First-principles data

Within r²SCAN+rVV10, a surface F atom (bonded to Si, and to Zr of the adsorbate; 0.1 Å above the adsorbate-free surface's top heavy atom) beside intact adsorbed Zr(NMe2)4 on Si(100)-(2×1):F with F–Si–Si–F dimers (adsorption density 0.85 nm⁻²) (remark: at best metastable, as a reacted form is lower) is found to have a bond length F-Si of 1.95 Å and a bond length F-Zr (to the adsorbate) of 2.27 Å.